DFT results

At the r2SCAN meta-GGA level, Cr7S8 in No. 12 (remark: not the ground state) shows a N(E) within ~0.4 eV of E_F of 0.448 states/eV per atom, a spin polarization P close to the Fermi level of 11.73 % and a maximum site-projected spin moment of 3.011 μB. According to DD-r2SCANH, CaMg2S3 in No. 15 has a theoretical E_gap of 4.9 eV.